ordered Hf₀.₅Ti₀.₅S₃, nanosheet / hybrid DFT (HSE06) (remark: doubtful) / ionization energy: 6.31 eV
BiSb₃S₃Te₃, nanosheet, +6% biaxial strain in its plane / DFT (PBE) (remark: doubtful) / ionization energy: 5.17 eV
PtTe₂, nanosheet / SCAN / ionization energy: 4.77 eV
SnO, nanosheet / DFT (PBEsol) / ionization energy: 5.45 eV
ordered GaSe₀.₅S₀.₅, nanosheet / DFT (PBEsol) (remark: doubtful) / ionization energy: 5.59 eV
ScSbSeTe₂, nanosheet / revTPSS (remark: doubtful) / ionization energy: 5.76 eV
MnPO₃, nanosheet / WC (remark: not the ground state) / ionization energy: 6.68 eV
Hf2N2ClBr, sheet / hybrid DFT (HSE06) (remark: doubtful) / ionization energy: 7.32 eV
Sn2S3Se, sheet / HSE06@PBE (remark: doubtful) / ionization energy: 6.79 eV
NiClI, sheet, +2.4% biaxial strain in its plane / DFT (PBEsol) (remark: doubtful) / ionization energy: 4.94 eV
In₈Te₂Se₅S, nanosheet, +1.5% uniaxial strain in its plane, at right angles to a shortest lattice vector / PBE+D3(BJ) / ionization energy: 5.74 eV
Pt₂SnS₂Te₃Se, nanosheet, -1.2% uniaxial strain along a shortest lattice vector / r2SCAN+rVV10 (remark: doubtful) / ionization energy: 5.52 eV
MoSe₂, nanosheet, on the lattice of MoS2 / DFT (PBEsol) / ionization energy: 5.35 eV
CrGeTe₃, nanosheet / DFT (PBEsol) / ionization energy: 4.87 eV
PtSnSe₄, nanosheet, +2.25% biaxial strain in its plane / DFT (PBEsol) / ionization energy: 5.61 eV
BP, nanosheet / PW91 / ionization energy: 5.14 eV
GaAs, nanosheet / DFT (LDA) / ionization energy: 5.40 eV
MoSeTe, nanosheet / RPBE (remark: doubtful) / ionization energy: 4.69 eV
HfS₂, nanosheet, -1.5% biaxial strain in its plane / HSE06@PBE / ionization energy: 6.84 eV
Ge₂MoCrSe₆, nanosheet / hybrid DFT (HSE06) (remark: not the ground state) / ionization energy: 6.20 eV
SnTiF₈, nanosheet, +2% biaxial strain in its plane / HSEsol / ionization energy: 12.48 eV
WSeTe, nanosheet, +1% biaxial strain in its plane / DFT (LDA) (remark: doubtful) / ionization energy: 5.58 eV
ZrTiSn2S8, sheet, +0.75% biaxial strain in its plane / DFT (PBEsol) / ionization energy: 6.63 eV
Mo₃S₄Se₂, nanosheet / DFT (PBE) (remark: doubtful) / ionization energy: 6.01 eV